{"compound": "TiSi (titanium silicide)", "space_group": "Pnma, no. 62", "system": "Mn diffusion via vacancies, substituting for Ti, with an Ti vacancy partner, cell setting b < c < a, rich conditions bounded by the elemental phases or by spontaneous vacancy formation, other compounds neglected", "method": "DFT (r2SCAN)", "remark": "this method missed its lab check; diffusion in real samples may be far faster", "Q with thermal equilibrium vacancies (Ti-rich limit) [eV]": 6.36, "Q with thermal equilibrium vacancies (Si-rich limit) [eV]": 4.75}
{"compound": "(101)-oriented alpha-cristobalite SiO2 with 4.9 Q3 Si-OH surface sites per nm²", "system": "band of the bend of CH bonded to two C and Hf (mixed with the C-C stretch of CH bonded to two C and Hf; the highest in wavenumber of 6 such; 4 modes per cell) at the reacting site before the step O-Hf(C5H5)2Cl* + H2O → O-Hf(C5H5)2(OH)* + HCl (earlier: HfCp2Cl2 binds at O-H and loses Cl as HCl), cell area 1.6 nm²", "method": "rev-vdW-DF2", "remark": "such values missed their lab check in r2SCAN+rVV10", "ω_harm (intensity-weighted mean) [cm⁻¹]": 1430}
{"compound": "SiH3Cl* ⟶ SiH2Cl* + H* on a 8.8 nm⁻² Cl-precovered, Si-terminated RhSi(011) surface (MnP type, b < a < c)", "system": "surface cell area 1.58 nm²", "method": "RPBE//rev-vdW-DF2", "remark": "it binds differently on the clean surface", "transition-state energy relative to that on the clean surface, both referenced to the gas phase [eV]": 1.50}
{"compound": "sapphire (Al2O3)", "system": "Zr_Al–Hf_Al pair, charge -1, spin 1/2, about C1 symmetry, nucleus: O with 2 Al at 1.74 to 1.84 Å, 1 Hf at 2.07 Å and 1 Zr at 2.14 Å, 2.14 Å from the atom with the most spin", "method": "r²SCAN on HSE06 geometries", "eQV_zz/h at the ¹⁷O nucleus [MHz]": -2.09, "net unpaired spin inside the atomic Voronoi polyhedron [electrons]": 0.049}